Calculated properties

hybrid DFT (HSE06) gives a F interstitial defect (F_i) in MgZn3Se4 [P-43m, #215] (chemically ordered alloy) (remark: a lower state may be missing; this method missed its lab check) a highest stable charge state of 1 e and a lower limit of the stable charge states of -1 e.

PW6B95-D3(BJ)//ωB97X-D3(BJ) gives the reaction of Cu(acac)2 with SiCl4 in the gas phase to give Cu(acac)Cl and SiCl3OC(CH3)(CHC(CH3)(O)) (acac: acetylacetonate) (remark: not checked against measurements) a relative enthalpy of the transition state at 298 K, doublet path, step 1/2, versus separated reactants of 37.9 kJ mol⁻¹.

r2SCAN+rVV10 with HSE06 band edges gives a Ge-for-Cd substitution (GeCd) in Mg3CdTe4 [P-43m, #215] (chemically ordered alloy) a highest stable charge state of 2 e and a lower limit of the stable charge states of 0.00 e.

PBEsol on HSE06 geometries predicts that a Cd-for-Ga substitution paired with a vacant P site (CdGa–VP) in GaP (gallium monophosphide) (charge +1, spin 1/2, about Cs symmetry, nucleus: Ga with 3 P at 2.31 to 2.32 Å, 4.3 Å from the atom with the most spin) (remark: this charge is never the stable one) has a net unpaired spin inside the atomic Voronoi polyhedron of 0.136 electrons.

DFT (r2SCAN) gives a Sr-for-Hf substitution paired with a vacant O site (SrHf–VO) in HfZrO4 (hafnium zirconate) [Pc, #7] (polar orthorhombic phase, Hf and Zr in alternate (001) planes, charge 0, on the O site with 2 Hf at 2.04 to 2.13 Å and 1 Zr at 2.17 Å, atom: Zr with 6 O at 2.01 to 2.18 Å, 2.4 Å from the defect) a Zr Bader charge q (ground state) of 2.61 e and a shift in the QTAIM atomic charge of Zr from its value in the defect-free crystal of -0.06 e.

r2SCAN with HSE06 band edges gives a Cd-for-Ge substitution (CdGe) in alpha-quartz germanium(IV) oxide [P3_121, #152] (remark: not converged with the cell's size; an unsure finite-size correction; the carriers may be the host's own; a charge may not be stable; the host's gap may be too narrow; the carriers probably lie mostly on the host's atoms) a (+3/+4) level relative to the valence band maximum of 0.69 eV and a (+3/+4) level's depth below the conduction band minimum of 4.79 eV.

r2SCAN ΔSCF on r2SCAN+rVV10 geometries predicts that a Mo atom (in ClMoO2; bonded to 2 O and Cl, and to Si of the surface) of reacted MoO2Cl2 (split into ClMoO2 (on Si) and Cl (on Si)) on bare Si(100) in the p(2×2) buckled-dimer reconstruction (adsorbed at a surface density of 0.85 × 10¹⁴ per cm²) (remark: its lab check passed, but had no case like this; its calibration, in a metal, may not carry over; other products may be lower; less sure, as electrons probably drifted into a level that the hole pulls down; about the mean of a spin-split line; less sure for a transition metal in a compound) has an EB(Mo 3d5/2) (adsorbate-free surface E_vac = 0, calibrated to one experimental line) of 234.54 eV.

HISS predicts that H interstitial close to the Ge(110)/GeO2 interface (7.7 Å into the Ge from interface 1, bonded to 2 Ge at charge +1, bonded to 1 Ge at charge -1) (remark: one site in one model; shallow levels aren't counted; its depth differs with its charge) has an equilibrium charge state at EF = E_VBM of Ge of 1 e and a charge state of lowest formation energy at the Ge conduction band minimum of -1 e.

r2SCAN+rVV10 gives Ru(η5-C5H5)2 adsorbed on clean Rh(111) (molecular adsorbate, areal density 1.01 nm⁻²) (remark: partly dissociated, with a bond stretched by over 18%; at best metastable, as a reacted form is lower in r2SCAN+rVV10) an E_def(surface) of 0.51 eV, an adsorbate deformation energy of 6.29 eV and an interaction energy of adsorbate and substrate frozen in their adsorbed geometries of -9.09 eV.

DFT (r2SCAN) predicts that Os on Mo's site in Mo2N [I41/amd] has a Bader charge on Os of 0.05 e, a local magnetic moment on Os of 0 Bohr magnetons, a defect relaxation volume of 0.4 Å^3 and a closest Os-N contact of 2.07 angstrom.

rev-vdW-DF2 gives the band of the S-H stretch of weakly hydrogen-bonded SH bonded to Ge (mixed with the S-H stretch of SH bonded to Ge; one mode per cell) at the reacting site before the step S-H* + Hf(NMe2)4 → S-Hf(NMe2)3* + HNMe2 on germanium (100)-(2×1) surface with one SH group and one hydrogen atom per dimer and the groups lined up on one side of the row (computational cell 1.3 nm² in area) a mean length of the bonds involved in the stretch of 1.361 angstrom.

DFT (r2SCAN) gives a Zn atom (bonded to 4 O; 3.79 Å from the defect) at two interstitial H from a split H2 (charge 0; as one H on metal and a hydroxyl; the metals nearest to either H are In at 1.9 Å, Zn at 2.4 Å, Zn at 2.4 Å, Zn at 2.5 Å and Zn at 2.5 Å) in amorphous InGaZnO_x (In/Ga/Zn molar ratio 2/1/2) (remark: not checked against measurements; a learned potential made the glass; with the core hole its sign may differ) an initial-state contribution to the Zn 1s binding energy shift from the average over Zn atoms in the defect-free film of -0.15 eV and a Zn 1s binding energy shift in the initial-state approximation, relative to the same atom without the defect of 0.01 eV.

LAK on r2SCAN geometries gives a Zn atom (with a share of the trapped electrons; neighbours O at 1.97, 2.06 and 2.17 Å; nearest metal Zn at 2.51 Å; 3.75 Å from the defect) at interstitial H (charge -1; as a hydroxyl; nearest metals Zn at 2.3 Å, Zn at 2.3 Å, Zn at 2.6 Å, Zn at 2.7 Å and In at 2.8 Å) in amorphous InGaZnO_x (In/Ga/Zn molar ratio 1/3/6) (remark: such values missed their lab check; a learned potential made the glass; metals trap two of the electrons, and in HSE06 such forms are almost never as stable as charge +1; the sign means little, as η is near 1) a zinc-67 quadrupolar coupling C_Q of 27.2 MHz and an asymmetry parameter η of the electric field gradient tensor of 0.93.

r2SCAN+rVV10 predicts that one H2O molecule in glassy As2Se3 (solute at rest in its lowest-energy site in one amorphous cell, centred 1.5 Å from the nearest atom of the solute-free host, minimum solute–host separation r(H–Se) = 2.37 Å) (remark: a learned potential made the glass) has a net charge of the molecule from Bader analysis of -0.07 e, a length of the molecule's longest bond of 0.979 angstrom, a max. atomic displ. (host atoms) of 1.95 angstrom, a glass-network distortion energy ΔE_dist of 0.16 eV and a locked-in strain energy following removal of the guest species of 0.04 eV.

RPBE ΔSCF on r2SCAN+rVV10 geometries predicts that a C atom (bonded to 3 H and C, and to Ru of the surface) of intact adsorbed Hf(MeCp)2Me(OMe) on pristine Ru(0001) (adsorbed at a surface density of 0.63 × 10¹⁴ per cm²) (remark: not checked against measurements; partly dissociated, with a bond stretched by over 18%; at best metastable, as a reacted form is lower) has a core-level C 1s binding-energy shift (relative to C bonded to 3 H and C in gaseous Hf(MeCp)2Me(OMe), 1.50 Å from its heavy neighbour, after adding the adsorbate-free surface's work function) of -1.22 eV.

hybrid DFT (HSE06) gives a Ru interstitial defect (Ru_i) in MgZnSe2 [P-4m2, #115] (chemically ordered alloy) a distance between Ru and its nearest neighbor Se in the +2 charge state of 2.67 angstrom, a distance between Ru and its nearest neighbor Zn in the +1 charge state of 2.63 angstrom and a distance between Ru and its nearest neighbor Zn in the 0 charge state of 2.55 angstrom.